Simulation summary

- EtOH adsorbed on Ir(111), with a quarter layer of O in fcc hollows (2×2), coverage 0.98 per nm², intact: r²SCAN+rVV10 shortest interfacial O-Ir bond, adsorbate O to substrate Ir 2.21 Å, shortest H-bond donated by the adsorbate (O–H···O, H···acceptor distance) 2.06 Å, largest C-O bond length change, adsorbed minus free molecule 0.037 Å, largest O-H bond length change, adsorbed minus free molecule 0.012 Å